DFT results

beta-Si3N4, germanium substitutional on silicon next to a vacant silicon site, charge -1, spin 1/2, about C1 symmetry, nucleus: Ge with 4 N at 1.80 to 1.87 Å, part of the defect, 3.73 Å from the atom with the most spin | PBEsol on HSE06 geometries | quadrupole coupling eQVzz/h of ⁷³Ge -39.8 MHz | net spin on the atom (in its Voronoi cell) 0.000 electrons
low quartz (SiO2), germanium substitutional on silicon next to a fluorine interstitial defect, charge 0, spin 1/2, about C1 symmetry, nucleus: Ge with 4 O at 1.72 to 1.97 Å and 1 F at 1.82 Å, part of the defect, 1.97 Å from the atom with the most spin | hybrid DFT (HSE06) (remark: HSE06, which gave the structure, may spread the hole too far) | quadrupole coupling eQVzz/h of ⁷³Ge -37.5 MHz | field-gradient asymmetry η 0.17 | net spin on the atom (in its Voronoi cell) -0.011 electrons | net s spin on the atom (in its PAW sphere) -0.004 electrons | net p spin on the atom (in its PAW sphere) -0.008 electrons | net d spin on the atom (in its PAW sphere) -0.001 electrons
bixbyite In2O3, germanium substitutional on indium next to a nitrogen substitutional on oxygen, charge +3, spin 1/2, on the In site with 6 O at a mean 2.19 Å, about C1 symmetry, nucleus: Ge with 4 O at 1.84 to 1.93 Å and 1 N at 1.87 Å, part of the defect, 1.87 Å from the atom with the most spin | PBEsol on HSE06 geometries | quadrupole coupling eQVzz/h of ⁷³Ge -15.4 MHz | net spin on the atom (in its Voronoi cell) -0.001 electrons
Ga1 N1, germanium substitutional on nitrogen, charge +1, spin 1, about C3v symmetry, nucleus: Ge with 4 Ga at 2.26 to 2.35 Å, part of the defect and with the most spin | DD-PBE0 on HSE06 geometries | quadrupole coupling eQVzz/h of ⁷³Ge 125 MHz | net spin on the atom (in its Voronoi cell) 0.798 electrons
hafnon (HfSiO4), germanium substitutional on hafnium, charge -1, spin 1/2, about C2v symmetry, nucleus: Ge with 6 O at 2.07 to 2.20 Å, part of the defect and with the most spin | r2SCAN on HSE06 geometries (remark: this charge is never the stable one; the sign means little, as η is near 1) | quadrupole coupling eQVzz/h of ⁷³Ge -7.28 MHz
argutite (GeO2), vacant germanium site, charge -3, spin 1/2, about C1 symmetry, nucleus: Ge with 6 O at 1.86 to 1.92 Å, 1.92 Å from the atom with the most spin | hybrid DFT (HSE06) | quadrupole coupling eQVzz/h of ⁷³Ge 13.9 MHz | field-gradient asymmetry η 0.40 | net spin on the atom (in its Voronoi cell) -0.008 electrons | net s spin on the atom (in its PAW sphere) -0.004 electrons | net p spin on the atom (in its PAW sphere) -0.008 electrons | net d spin on the atom (in its PAW sphere) -0.001 electrons